Relaxed structures from a DFT study of these cases:
- tetrakis(dimethylamido)hafnium adsorbed on hydroxylated hexagonal La2O3(0001), with 10.0 OH per nm²
- the reaction O-H* + Hf(NMe2)4 → O-Hf(NMe2)3* + HNMe2 (Hf(NMe2)4 = tetrakis(dimethylamido)hafnium) on hydroxylated hexagonal La2O3(0001), with 10.0 OH per nm²
- the reaction Hf(NMe2)4 → Hf(NMe2)3* + NMe2* (Hf(NMe2)4 = tetrakis(dimethylamido)hafnium) on hydroxylated hexagonal La2O3(0001), with 10.0 OH per nm²

They can include metastable forms and reference structures, such as a clean host or a free molecule. Learned potentials proposed many of the starting structures, and made any amorphous part.

A slab (C8H36HfLa36N4O60), relaxed in r2SCAN+rVV10 with the first 45 atoms held:
145
Lattice="11.7859 0 0 -5.893 10.2069 0 0 0 35" pbc="T T F"
O 1.963 1.134 6
O 5.892 1.134 6
O 9.82 1.134 6
O -0.001 4.536 6
O 3.927 4.536 6
O 7.856 4.536 6
O -1.966 7.938 6
O 1.963 7.938 6
O 5.892 7.938 6
La -0.001 2.267 6.603
La 3.928 2.267 6.603
La 7.856 2.267 6.603
La -1.965 5.67 6.603
La 1.963 5.67 6.603
La 5.892 5.67 6.603
La -3.93 9.072 6.603
La -0.001 9.072 6.603
La 3.928 9.072 6.603
O 3.926 0 8.106
O 7.855 0 8.106
O 11.784 0 8.106
O 1.962 3.402 8.106
O 5.891 3.402 8.106
O 9.82 3.402 8.106
O -0.002 6.805 8.106
O 3.926 6.805 8.106
O 7.855 6.805 8.106
La 1.96 1.131 9.585
La 5.888 1.131 9.585
La 9.817 1.131 9.585
La -0.005 4.533 9.585
La 3.924 4.533 9.585
La 7.853 4.533 9.585
La -1.969 7.936 9.585
La 1.96 7.936 9.585
La 5.888 7.936 9.585
O -0.004 2.265 10.241
O 3.924 2.265 10.241
O 7.853 2.265 10.241
O -1.968 5.668 10.241
O 1.96 5.668 10.241
O 5.889 5.668 10.241
O -3.933 9.07 10.241
O -0.004 9.07 10.241
O 3.924 9.07 10.241
O 5.9 1.041 11.994
O 1.901 1.19 11.994
O 9.871 1.165 11.994
O 5.89 7.965 11.957
O 3.979 4.578 12.142
O 7.823 4.564 12.112
O -1.938 7.9 12.148
O 1.891 7.862 12.143
O -0.011 4.556 12.201
La 3.927 2.199 12.693
La 7.872 2.213 12.666
La 5.916 5.798 12.717
La -3.983 9.138 12.723
La -0.017 9.081 12.694
La 3.953 9.088 12.678
La 0.009 2.235 12.759
La -2.033 5.633 12.799
La 2.01 5.611 12.765
O 5.73 10.172 14.092
O 5.961 2.691 14.238
O -4.069 7.267 14.209
O 3.661 0.241 14.349
O 9.339 3.109 14.307
O 2.438 3.186 14.281
O 4.008 7.135 14.268
O 8.13 0.011 14.356
H 5.928 3.584 14.668
O -0.069 8.597 15.071
O 5.957 5.157 15.151
O -1.717 5.751 15.216
O 1.583 5.851 15.265
La 9.972 1.162 15.585
La 3.714 4.701 15.7
La 2.126 8.049 15.749
La 5.925 0.724 15.833
La 5.888 7.671 15.773
La -2.237 7.997 15.832
La 2.175 1.449 15.915
O 0.016 2.443 15.928
La 8.112 4.533 15.87
La 0.019 4.68 16.563
O -4.484 9.459 16.616
O 4.622 2.603 16.666
O 7.927 2.147 16.826
O 4.119 9.327 16.834
O 7.736 6.651 16.99
O 3.949 6.611 17.192
O -1.871 10.111 17.237
O 2.204 3.613 17.296
H -4.15 9.321 17.511
O 1.04 9.372 17.543
H 4.302 2.519 17.57
H 4.124 8.924 17.707
H 7.806 2.033 17.775
O -2.183 4.45 17.928
O -1.064 7.001 17.9
H 7.936 6.628 17.992
H 3.886 6.485 18.143
H -0.393 7.682 18.073
H -1.483 9.977 18.107
H 9.39 3.608 18.342
H 2.133 3.674 18.252
H 1.591 9.667 18.274
H 1.342 6.811 18.906
H 6.078 6.072 19.133
H 2.465 5.476 19.235
N 0.41 4.942 19.261
H 6.87 8.337 19.288
C 1.477 5.9 19.501
Hf -1.673 5.838 19.635
N -3.714 6.618 19.597
H -3.192 8.656 19.583
H 9.864 2.458 19.715
H 0.111 2.891 19.678
H 7.13 4.744 19.666
C 6.898 5.801 19.824
H -0.941 8.916 19.767
H 1.777 3.431 19.922
C -4.027 8.004 19.861
C 0.715 3.737 20.016
H 1.551 6.219 20.552
H 8.352 2.467 20.653
C 9.408 2.8 20.651
N -2.267 4.222 20.823
H 6.504 5.907 20.846
C -0.622 8.606 20.765
H 0.458 8.828 20.844
H -4.252 8.195 20.922
N -0.899 7.21 20.99
H 0.548 3.844 21.1
H 9.91 2.233 21.453
H -1.133 9.257 21.494
H 7.848 4.232 22.13
C 8.883 4.603 22.073
H -2.94 5.691 22.179
C -0.421 6.821 22.302
H 0.642 7.077 22.438
H -0.519 5.744 22.454
H -2.367 4.201 22.948
H -0.974 7.327 23.111

A slab (C8H36HfLa36N4O60), relaxed in r2SCAN+rVV10 with the first 45 atoms held:
145
Lattice="11.7859 0 0 -5.893 10.2069 0 0 0 35" pbc="T T F"
O 1.963 1.134 6
O 5.892 1.134 6
O 9.82 1.134 6
O -0.001 4.536 6
O 3.927 4.536 6
O 7.856 4.536 6
O -1.966 7.938 6
O 1.963 7.938 6
O 5.892 7.938 6
La -0.001 2.267 6.603
La 3.928 2.267 6.603
La 7.856 2.267 6.603
La -1.965 5.67 6.603
La 1.963 5.67 6.603
La 5.892 5.67 6.603
La -3.93 9.072 6.603
La -0.001 9.072 6.603
La 3.928 9.072 6.603
O 3.926 0 8.106
O 7.855 0 8.106
O 11.784 0 8.106
O 1.962 3.402 8.106
O 5.891 3.402 8.106
O 9.82 3.402 8.106
O -0.002 6.805 8.106
O 3.926 6.805 8.106
O 7.855 6.805 8.106
La 1.96 1.131 9.585
La 5.888 1.131 9.585
La 9.817 1.131 9.585
La -0.005 4.533 9.585
La 3.924 4.533 9.585
La 7.853 4.533 9.585
La -1.969 7.936 9.585
La 1.96 7.936 9.585
La 5.888 7.936 9.585
O -0.004 2.265 10.241
O 3.924 2.265 10.241
O 7.853 2.265 10.241
O -1.968 5.668 10.241
O 1.96 5.668 10.241
O 5.889 5.668 10.241
O -3.933 9.07 10.241
O -0.004 9.07 10.241
O 3.924 9.07 10.241
O 5.89 7.922 11.944
O 5.874 1.063 12.041
O 1.906 1.166 12.046
O 9.871 1.187 12.024
O 3.961 4.551 12.099
O 7.78 4.556 12.072
O -1.917 7.894 12.103
O 1.927 7.921 12.11
O 0.03 4.548 12.367
La -0.01 9.074 12.646
La 3.889 2.222 12.721
La 7.866 2.234 12.682
La -2.062 5.638 12.717
La 5.883 5.769 12.714
La -3.978 9.077 12.74
La 4.001 9.119 12.726
La -0.015 2.185 12.842
La 2.08 5.683 12.774
O 5.977 9.931 14.077
O 5.86 2.828 14.22
O -4.061 7.043 14.215
O 4.023 7.262 14.223
O 9.292 3.261 14.328
O 8.096 0.317 14.433
O 3.7 0.16 14.451
O 2.56 3.153 14.515
H 5.857 3.703 14.693
O -1.625 5.913 15.049
O 0.088 8.673 15.002
O 1.787 5.814 15.163
O 5.811 5.198 15.281
O -0.052 2.291 15.44
La 5.952 0.786 15.652
La 5.862 7.714 15.68
La 8.083 4.757 15.751
La 1.93 1.21 15.852
La 9.614 1.435 15.925
La -1.969 8.018 15.915
La 2.125 8.001 15.923
La -0.012 4.597 15.958
La 3.702 4.576 16.015
O -4.147 9.153 16.546
O 4.385 9.421 16.634
O 7.364 2.552 16.657
O 3.886 6.766 17.178
O 3.849 2.359 17.281
O -1.953 3.731 17.3
O -3.653 6.594 17.304
O 0.072 6.879 17.285
O 1.698 10.039 17.326
O -1.414 10.016 17.398
H 4.092 1.412 17.497
H -4.077 9.042 17.501
H 4.13 9.174 17.531
H 7.498 2.384 17.596
O 1.748 4.134 17.763
H 5.872 3.74 18.005
H 3.992 6.225 17.986
H -2.084 3.827 18.246
H 1.668 5.016 18.153
H -0.003 6.957 18.241
H 1.398 10.021 18.239
H -0.182 2.561 18.271
H -3.658 6.513 18.261
H -1.022 9.836 18.257
H 11.202 0.832 18.359
H 6.179 5.433 18.43
N 1.464 1.296 18.644
C 0.056 1.631 18.782
C 5.718 4.493 18.782
H -4.942 9.473 19.019
H 5.874 1.783 19.093
N 4.307 4.666 19.06
Hf 2.908 2.936 19.22
H -3.215 9.885 19.259
C 1.656 0.047 19.367
H 0.033 4.324 19.603
H 6.297 4.176 19.669
H -0.251 1.74 19.837
H 4.716 6.619 19.816
H 5.708 0.281 20.033
C 5.558 1.381 20.058
C 4.185 5.691 20.094
N 4.187 1.722 20.342
H 3.138 5.946 20.274
H 1.446 0.146 20.445
C 0.458 4.449 20.6
N 1.738 3.789 20.714
H 6.255 1.756 20.826
H 0.542 5.533 20.802
H 4.619 5.369 21.055
H -0.273 4.058 21.326
H -2.04 10.185 21.5
C 3.782 1.076 21.575
H 2.751 1.322 21.831
C 2.246 3.974 22.062
H 3.257 3.578 22.162
H 2.284 5.041 22.333
H 4.419 1.38 22.421
H 1.608 3.477 22.809

A slab (C8H36HfLa36N4O60), relaxed in r2SCAN+rVV10 with the first 45 atoms held:
145
Lattice="11.7859 0 0 -5.893 10.2069 0 0 0 35" pbc="T T F"
O 1.963 1.134 6
O 5.892 1.134 6
O 9.82 1.134 6
O -0.001 4.536 6
O 3.927 4.536 6
O 7.856 4.536 6
O -1.966 7.938 6
O 1.963 7.938 6
O 5.892 7.938 6
La -0.001 2.267 6.603
La 3.928 2.267 6.603
La 7.856 2.267 6.603
La -1.965 5.67 6.603
La 1.963 5.67 6.603
La 5.892 5.67 6.603
La -3.93 9.072 6.603
La -0.001 9.072 6.603
La 3.928 9.072 6.603
O 3.926 0 8.106
O 7.855 0 8.106
O 11.784 0 8.106
O 1.962 3.402 8.106
O 5.891 3.402 8.106
O 9.82 3.402 8.106
O -0.002 6.805 8.106
O 3.926 6.805 8.106
O 7.855 6.805 8.106
La 1.96 1.131 9.585
La 5.888 1.131 9.585
La 9.817 1.131 9.585
La -0.005 4.533 9.585
La 3.924 4.533 9.585
La 7.853 4.533 9.585
La -1.969 7.936 9.585
La 1.96 7.936 9.585
La 5.888 7.936 9.585
O -0.004 2.265 10.241
O 3.924 2.265 10.241
O 7.853 2.265 10.241
O -1.968 5.668 10.241
O 1.96 5.668 10.241
O 5.889 5.668 10.241
O -3.933 9.07 10.241
O -0.004 9.07 10.241
O 3.924 9.07 10.241
O 5.908 1.061 12.005
O 1.899 1.159 12.034
O 5.875 7.932 11.957
O 9.905 1.166 12.057
O 3.994 4.549 12.071
O 7.809 4.576 12.123
O -1.957 7.925 12.137
O 1.865 7.877 12.118
O 0.001 4.551 12.228
La 3.931 2.202 12.7
La 7.888 2.218 12.683
La -2.028 5.664 12.709
La 5.876 5.777 12.721
La -0.016 9.104 12.694
La 3.921 9.054 12.703
La 0.033 2.256 12.788
La 2.064 5.626 12.759
La -4.013 9.097 12.759
O 3.934 7.108 14.248
O 5.67 9.862 14.208
O 6.034 2.755 14.267
O 2.576 3.236 14.309
O -4.104 7.166 14.295
O 3.588 0.186 14.369
O 8.081 0.168 14.35
O 9.307 3.203 14.38
H 5.854 3.623 14.71
O 1.553 5.817 15.127
O -1.719 5.905 15.08
O -0.053 8.776 15.077
O 5.829 5.187 15.224
O 0.103 2.355 15.379
La 9.947 1.125 15.548
La 8.06 4.753 15.673
La 5.767 7.758 15.753
La 5.992 0.828 15.871
La 2.205 1.414 15.914
La 3.635 4.703 15.857
La 1.978 7.95 15.925
La -2.14 8.071 15.882
La -0.105 4.594 16.164
O 4.352 2.497 16.587
O 3.98 9.21 16.672
O -4.445 9.42 16.665
O 8.063 1.843 17.213
O 7.819 6.688 17.187
O 3.788 6.546 17.318
O -0.089 6.939 17.313
O -1.744 9.988 17.31
H 8.584 2.664 17.42
O 1.811 3.609 17.39
H 4.726 2.338 17.494
O -2.201 3.993 17.49
H -4.148 9.206 17.557
H 3.81 9.573 17.606
O 1.165 9.662 17.705
H 0.449 9.061 17.955
H -0.16 0.398 18.051
H 7.831 6.533 18.136
H 4.295 0.132 18.192
H -1.091 1.916 18.213
H 6.758 3.824 18.197
H 3.843 6.976 18.175
H 2.145 3.649 18.291
H -0.085 6.936 18.275
H -2.27 4.201 18.428
H 5.031 4.09 18.502
C 10.951 0.973 18.712
C 5.936 3.571 18.873
N 5.767 2.128 18.951
N 9.765 0.213 19.055
Hf 7.703 0.951 19.216
H 3.656 2.136 19.3
H 5.036 8.666 19.323
H -0.509 8.833 19.525
H -0.236 1.249 19.594
C 4.61 1.853 19.791
H 6.168 4.027 19.845
C 4.275 9.274 19.852
H -1.524 2.906 20.023
H 4.551 0.792 20.051
H 3.415 8.633 20.064
H 0.542 7.723 20.434
C 0.082 8.729 20.44
N 8.305 2.403 20.617
N 1.063 9.775 20.581
H 4.626 2.405 20.744
C 9.561 3.075 20.837
H 4.725 9.561 20.816
H -2.369 4.167 20.937
H -0.637 8.734 21.275
H 6.466 2.217 21.627
C 7.413 2.75 21.706
H 10.056 2.752 21.77
H 7.2 3.831 21.751
C 1.638 9.702 21.914
H 8.323 0.235 22.036
H 2.075 8.709 22.108
H 7.855 2.483 22.681
H 0.881 9.875 22.696

A slab (C8H36HfLa36N4O60), relaxed in r2SCAN+rVV10 with the first 45 atoms held:
145
Lattice="11.7859 0 0 -5.893 10.2069 0 0 0 35" pbc="T T F"
O 1.963 1.134 6
O 5.892 1.134 6
O 9.82 1.134 6
O -0.001 4.536 6
O 3.927 4.536 6
O 7.856 4.536 6
O -1.966 7.938 6
O 1.963 7.938 6
O 5.892 7.938 6
La -0.001 2.267 6.603
La 3.928 2.267 6.603
La 7.856 2.267 6.603
La -1.965 5.67 6.603
La 1.963 5.67 6.603
La 5.892 5.67 6.603
La -3.93 9.072 6.603
La -0.001 9.072 6.603
La 3.928 9.072 6.603
O 3.926 0 8.106
O 7.855 0 8.106
O 11.784 0 8.106
O 1.962 3.402 8.106
O 5.891 3.402 8.106
O 9.82 3.402 8.106
O -0.002 6.805 8.106
O 3.926 6.805 8.106
O 7.855 6.805 8.106
La 1.96 1.131 9.585
La 5.888 1.131 9.585
La 9.817 1.131 9.585
La -0.005 4.533 9.585
La 3.924 4.533 9.585
La 7.853 4.533 9.585
La -1.969 7.936 9.585
La 1.96 7.936 9.585
La 5.888 7.936 9.585
O -0.004 2.265 10.241
O 3.924 2.265 10.241
O 7.853 2.265 10.241
O -1.968 5.668 10.241
O 1.96 5.668 10.241
O 5.889 5.668 10.241
O -3.933 9.07 10.241
O -0.004 9.07 10.241
O 3.924 9.07 10.241
O 5.882 1.06 12.027
O 1.888 1.168 12.035
O 9.894 1.164 12.033
O 5.892 7.92 11.953
O 3.982 4.566 12.103
O 7.802 4.564 12.095
O -1.931 7.907 12.115
O 1.918 7.908 12.114
O -0.009 4.546 12.274
La 3.893 2.222 12.694
La 7.881 2.215 12.684
La -2.054 5.652 12.73
La 2.038 5.652 12.721
La 5.894 5.772 12.721
La -0.006 9.082 12.656
La 3.983 9.094 12.745
La -0.001 2.223 12.837
La -3.991 9.097 12.756
O 5.906 2.832 14.176
O 5.869 9.854 14.173
O 2.466 3.23 14.35
O 9.335 3.215 14.318
O -4.038 7.183 14.297
O 4.037 7.158 14.288
O 3.597 0.234 14.422
O 8.156 0.211 14.408
H 5.892 3.676 14.691
O -0.037 8.736 15.002
O -1.684 5.858 15.103
O 1.643 5.887 15.063
O 5.893 5.221 15.268
O 0.034 2.295 15.46
La 5.875 0.828 15.748
La 3.686 4.739 15.743
La 5.882 7.785 15.722
La 9.727 1.361 15.826
La 8.101 4.68 15.8
La 2.094 1.335 15.883
La -2.042 8.016 15.939
La 2.037 8.052 15.894
La -0.011 4.616 16.031
O 7.519 2.429 16.68
O 4.184 2.475 16.659
O -4.202 9.31 16.715
O 4.263 9.368 16.764
O 0.037 6.886 17.227
O 3.683 6.629 17.285
O 7.934 6.602 17.292
O -1.876 3.692 17.358
O 1.501 9.9 17.426
O -1.368 9.842 17.463
H 7.61 2.095 17.581
H 4.366 2.556 17.617
H -4.096 9.056 17.638
O 1.955 4.127 17.736
H 3.935 9.189 17.652
H 1.963 5.069 17.993
H 0.751 9.676 17.994
H 3.987 0.093 18.114
H 0.058 0.719 18.137
H 6.288 3.972 18.131
H 3.433 6.517 18.216
H -0.002 7.127 18.156
H -0.01 2.493 18.279
H 9.655 3.653 18.283
H 7.931 6.535 18.25
H 5.058 5.146 18.621
C 0.313 1.581 18.782
C 5.651 4.295 18.968
N 1.732 1.624 19.092
H 6.157 1.588 19.12
H -4.06 9.716 19.318
N 4.805 3.208 19.431
H 0.323 5.416 19.536
H -0.308 1.463 19.69
Hf 2.773 3.41 19.661
H 6.314 4.657 19.771
C 2.073 0.438 19.861
C 5.601 2.097 19.923
N 2.375 5.477 20.017
H 3.137 0.405 20.105
H 0.889 6.993 20.116
C 1.008 5.903 20.24
H 4.971 1.35 20.409
H 6.336 2.438 20.667
H 1.522 0.384 20.812
H 4.259 5.709 20.939
H 3.28 7.179 20.896
C 3.234 6.085 21.018
H 0.662 5.668 21.262
H 0.564 2.521 21.534
N 2.624 2.919 21.663
H 2.888 5.887 22.045
H 4.606 3.356 22.206
C 1.354 2.623 22.285
C 3.659 3.059 22.663
H 1.382 1.685 22.863
H 1.043 3.416 22.985
H 3.829 2.113 23.204
H 3.405 3.816 23.422

A slab (C8H36HfLa36N4O60), relaxed in r2SCAN+rVV10 with the first 45 atoms held:
145
Lattice="11.7859 0 0 -5.893 10.2069 0 0 0 35" pbc="T T F"
O 1.963 1.134 6
O 5.892 1.134 6
O 9.82 1.134 6
O -0.001 4.536 6
O 3.927 4.536 6
O 7.856 4.536 6
O -1.966 7.938 6
O 1.963 7.938 6
O 5.892 7.938 6
La -0.001 2.267 6.603
La 3.928 2.267 6.603
La 7.856 2.267 6.603
La -1.965 5.67 6.603
La 1.963 5.67 6.603
La 5.892 5.67 6.603
La -3.93 9.072 6.603
La -0.001 9.072 6.603
La 3.928 9.072 6.603
O 3.926 0 8.106
O 7.855 0 8.106
O 11.784 0 8.106
O 1.962 3.402 8.106
O 5.891 3.402 8.106
O 9.82 3.402 8.106
O -0.002 6.805 8.106
O 3.926 6.805 8.106
O 7.855 6.805 8.106
La 1.96 1.131 9.585
La 5.888 1.131 9.585
La 9.817 1.131 9.585
La -0.005 4.533 9.585
La 3.924 4.533 9.585
La 7.853 4.533 9.585
La -1.969 7.936 9.585
La 1.96 7.936 9.585
La 5.888 7.936 9.585
O -0.004 2.265 10.241
O 3.924 2.265 10.241
O 7.853 2.265 10.241
O -1.968 5.668 10.241
O 1.96 5.668 10.241
O 5.889 5.668 10.241
O -3.933 9.07 10.241
O -0.004 9.07 10.241
O 3.924 9.07 10.241
O 5.88 7.936 11.937
O 1.901 1.148 12.042
O 5.88 1.056 12.013
O 9.896 1.163 12.027
O 7.798 4.545 12.053
O 3.945 4.569 12.082
O -1.876 7.883 12.095
O 1.923 7.935 12.152
O -0.013 4.583 12.392
La 0.001 2.25 12.737
La 3.906 2.242 12.686
La 7.865 2.22 12.673
La 5.898 5.759 12.715
La -3.917 9.011 12.697
La -0.02 9.103 12.737
La 3.981 9.095 12.702
La -2.119 5.678 12.813
La 2.054 5.669 12.771
O 7.699 6.89 14.068
O 5.895 2.803 14.208
O 8.114 0.211 14.314
O 3.737 0.288 14.305
O 9.275 3.31 14.32
O 4.024 7.319 14.293
O -5.544 9.726 14.266
O 2.367 3.272 14.354
H 5.807 3.684 14.675
O -0.113 2.147 15.245
O 5.732 5.161 15.236
O 1.647 5.911 15.165
O -0.033 8.705 15.187
O -1.663 5.908 15.335
La 1.915 1.088 15.54
La 5.952 7.759 15.669
La 5.851 0.85 15.783
La -0.01 4.375 15.794
La 8.008 4.695 15.768
La 2.154 8.099 15.838
La 9.553 1.369 15.891
La 3.574 4.629 15.952
La -1.782 7.865 16.542
O 3.901 2.233 16.746
O 7.231 2.643 16.803
O 4.781 9.608 16.8
O -3.729 9.405 16.994
O 1.938 10.185 17.102
O 7.72 6.623 17.162
O 3.948 6.78 17.153
O -1.854 3.474 17.255
O 1.659 4.245 17.563
H 4.358 9.358 17.629
H 3.921 2.236 17.709
H 7.47 2.329 17.682
H -4.13 9.168 17.836
O 0.526 7.552 17.916
O -0.89 9.903 17.853
H -1.697 5.753 18.041
H 4.145 0.082 18.069
H 7.628 6.694 18.115
H 3.902 6.852 18.111
H 1.836 9.939 18.066
H -1.957 3.494 18.209
H 0.799 6.661 18.173
H 1.625 3.828 18.427
C -1.758 6.083 19.097
H 5.262 1.749 19.171
N -1.937 7.518 19.237
H 3.832 8.896 19.299
H -2.603 5.515 19.51
H 9.007 1.027 19.571
H -0.845 5.697 19.569
H 2.631 7.604 19.573
H -4.046 7.385 19.671
Hf -0.183 8.83 19.671
N 1.852 9.54 19.746
H 3.62 1.888 19.863
C 2.941 8.605 19.888
H -3.282 8.96 19.946
C -3.115 7.88 20.009
H 7.344 1.361 20.114
C 4.674 1.612 20.083
C 8.166 0.645 20.184
N 4.801 0.27 20.595
H 5.028 2.359 20.812
H 3.29 8.528 20.929
H -3.037 7.64 21.08
H 8.52 0.652 21.228
H -1.426 6.26 21.444
N 0.046 7.775 21.47
C 4.19 0.215 21.911
H 3.122 0.49 21.871
C -0.698 6.714 22.108
H 1.484 9.189 22.107
H -1.631 9.42 22.329
H -0.031 5.915 22.472
C 0.948 8.317 22.477
H 4.668 0.917 22.613
H 1.685 7.569 22.81
H -1.244 7.079 22.996
H 0.392 8.628 23.376

A slab (C8H36HfLa36N4O60), relaxed in r2SCAN+rVV10 with the first 45 atoms held:
145
Lattice="11.7859 0 0 -5.893 10.2069 0 0 0 35" pbc="T T F"
O 1.963 1.134 6
O 5.892 1.134 6
O 9.82 1.134 6
O -0.001 4.536 6
O 3.927 4.536 6
O 7.856 4.536 6
O -1.966 7.938 6
O 1.963 7.938 6
O 5.892 7.938 6
La -0.001 2.267 6.603
La 3.928 2.267 6.603
La 7.856 2.267 6.603
La -1.965 5.67 6.603
La 1.963 5.67 6.603
La 5.892 5.67 6.603
La -3.93 9.072 6.603
La -0.001 9.072 6.603
La 3.928 9.072 6.603
O 3.926 0 8.106
O 7.855 0 8.106
O 11.784 0 8.106
O 1.962 3.402 8.106
O 5.891 3.402 8.106
O 9.82 3.402 8.106
O -0.002 6.805 8.106
O 3.926 6.805 8.106
O 7.855 6.805 8.106
La 1.96 1.131 9.585
La 5.888 1.131 9.585
La 9.817 1.131 9.585
La -0.005 4.533 9.585
La 3.924 4.533 9.585
La 7.853 4.533 9.585
La -1.969 7.936 9.585
La 1.96 7.936 9.585
La 5.888 7.936 9.585
O -0.004 2.265 10.241
O 3.924 2.265 10.241
O 7.853 2.265 10.241
O -1.968 5.668 10.241
O 1.96 5.668 10.241
O 5.889 5.668 10.241
O -3.933 9.07 10.241
O -0.004 9.07 10.241
O 3.924 9.07 10.241
O 5.904 1.061 12.038
O 9.888 1.165 12.012
O 5.892 7.925 11.957
O 1.893 1.171 12.055
O 3.972 4.568 12.089
O 7.816 4.56 12.107
O -1.945 7.917 12.101
O 1.889 7.896 12.095
O -0.002 4.54 12.33
La 3.912 2.223 12.707
La 7.904 2.219 12.676
La -2.058 5.673 12.749
La 2.05 5.669 12.743
La 5.894 5.767 12.706
La -0.024 9.078 12.652
La 3.954 9.084 12.724
La -0.011 2.197 12.843
La -3.995 9.098 12.755
O 5.732 9.894 14.145
O 5.927 2.85 14.188
O -4.018 7.158 14.216
O 3.968 7.153 14.268
O 3.734 0.249 14.382
O 8.144 0.202 14.387
O 9.353 3.138 14.364
O 2.66 3.201 14.49
H 5.868 3.719 14.664
O 0.026 8.655 15.017
O -1.691 5.833 15.132
O 1.615 5.85 15.101
O 5.879 5.234 15.225
O 0.155 2.267 15.456
La 5.988 0.798 15.611
La 5.9 7.736 15.682
La 9.894 1.208 15.789
La 8.064 4.607 15.791
La 3.687 4.792 15.834
La 2.071 8.005 15.925
La 2.269 1.34 16.003
La -0.042 4.549 16.038
La -2.001 7.987 15.973
O -4.162 9.262 16.523
O 4.45 9.322 16.822
O 6.841 2.745 16.919
O 9.729 3.387 17.25
O -3.775 6.57 17.227
O 3.763 6.766 17.249
O -1.49 10.116 17.218
O 1.776 10.193 17.214
O 0.038 6.87 17.319
O 4.096 2.831 17.351
H 5.08 2.788 17.382
H -4.12 9.215 17.486
H 7.392 2.34 17.596
H 4.166 8.9 17.641
O 1.842 4.244 17.738
H 4.43 0.266 18.111
H 1.749 5.152 18.067
H 3.876 6.194 18.065
H 1.528 10.181 18.143
H -0.229 0.799 18.25
H 0.047 2.553 18.173
H 9.674 3.363 18.21
H 7.867 6.513 18.175
H -0.012 7.004 18.271
H 5.998 4.404 18.561
N 1.756 1.424 18.682
C 0.318 1.645 18.707
H 6.01 6.11 19.032
H -4.55 9.584 19.123
H 6.081 2.214 19.166
Hf 3.056 3.209 19.287
C 5.637 5.109 19.316
N 4.19 5.106 19.404
C 1.974 0.221 19.471
H 0.013 4.297 19.536
H -2.878 10.105 19.462
H -0.068 1.743 19.737
H 5.925 0.631 19.957
H 4.181 7.145 19.992
C 5.76 1.72 20.082
H 6.123 4.852 20.274
C 3.793 6.165 20.321
N 4.38 2.02 20.383
H 2.705 6.239 20.38
H 1.679 0.355 20.525
C 0.366 4.402 20.563
N 1.699 3.872 20.715
H 0.327 5.476 20.824
H 6.437 2.041 20.89
H -0.362 3.9 21.222
H 4.174 6.008 21.343
H 4.158 0.276 21.569
C 4.019 1.368 21.626
H 2.975 1.55 21.885
C 2.139 4.069 22.085
H 3.195 3.819 22.202
H 2.017 5.117 22.399
H 4.639 1.724 22.464
H 1.564 3.453 22.794

A slab (H12La36O60), relaxed in r2SCAN+rVV10 with the first 45 atoms held:
108
Lattice="11.7859 0 0 -5.893 10.2069 0 0 0 35" pbc="T T F"
O 1.963 1.134 6
O 5.892 1.134 6
O 9.82 1.134 6
O -0.001 4.536 6
O 3.927 4.536 6
O 7.856 4.536 6
O -1.966 7.938 6
O 1.963 7.938 6
O 5.892 7.938 6
La -0.001 2.267 6.603
La 3.928 2.267 6.603
La 7.856 2.267 6.603
La -1.965 5.67 6.603
La 1.963 5.67 6.603
La 5.892 5.67 6.603
La -3.93 9.072 6.603
La -0.001 9.072 6.603
La 3.928 9.072 6.603
O 3.926 0 8.106
O 7.855 0 8.106
O 11.784 0 8.106
O 1.962 3.402 8.106
O 5.891 3.402 8.106
O 9.82 3.402 8.106
O -0.002 6.805 8.106
O 3.926 6.805 8.106
O 7.855 6.805 8.106
La 1.96 1.131 9.585
La 5.888 1.131 9.585
La 9.817 1.131 9.585
La -0.005 4.533 9.585
La 3.924 4.533 9.585
La 7.853 4.533 9.585
La -1.969 7.936 9.585
La 1.96 7.936 9.585
La 5.888 7.936 9.585
O -0.004 2.265 10.241
O 3.924 2.265 10.241
O 7.853 2.265 10.241
O -1.968 5.668 10.241
O 1.96 5.668 10.241
O 5.889 5.668 10.241
O -3.933 9.07 10.241
O -0.004 9.07 10.241
O 3.924 9.07 10.241
O 5.881 1.046 12.012
O 1.894 1.163 12.042
O 9.884 1.178 12.045
O 5.881 7.934 11.962
O 3.973 4.572 12.099
O 7.775 4.572 12.079
O -1.909 7.879 12.119
O 1.944 7.903 12.133
O 0.004 4.565 12.271
La 3.909 2.217 12.673
La 7.849 2.223 12.685
La -2.067 5.634 12.746
La 5.887 5.783 12.737
La -3.962 9.074 12.738
La 0.002 9.07 12.666
La -0.007 2.247 12.791
La 2.051 5.643 12.766
La 3.99 9.112 12.751
O 5.841 2.778 14.209
O 6.062 9.861 14.239
O 2.498 3.194 14.328
O 9.177 3.265 14.339
O -4.036 7.126 14.283
O 4.029 7.326 14.342
O 3.659 0.115 14.397
O 8.128 0.256 14.411
H 5.868 3.654 14.673
O 0.063 8.639 15.008
O -1.653 5.866 15.113
O 5.824 5.192 15.231
O 1.763 5.798 15.172
O -0.114 2.35 15.309
La 5.881 0.772 15.747
La 1.914 1.288 15.68
La 8.057 4.739 15.799
La 5.917 7.822 15.762
La 9.602 1.427 15.87
La 3.688 4.536 15.914
La -2.027 8.024 15.888
La 2.123 7.987 15.906
La -0.005 4.609 16.126
O 4.129 2.22 16.742
O 7.362 2.536 16.705
O -4.136 9.379 16.843
O 4.367 9.45 16.767
O 3.896 6.602 17.258
O 7.931 6.616 17.287
O 0.03 6.915 17.318
O 1.776 3.532 17.386
O -1.917 3.615 17.372
O 1.721 9.983 17.391
O -1.298 9.757 17.53
H 4.101 1.778 17.6
H 7.484 2.352 17.642
H 3.903 9.381 17.609
H -3.74 9.325 17.719
H -0.619 9.225 17.964
H 3.929 6.68 18.215
H -3.868 6.838 18.22
H 2.084 3.289 18.262
H 9.654 3.675 18.306
H 0.041 6.915 18.279
H 1.35 10.046 18.275
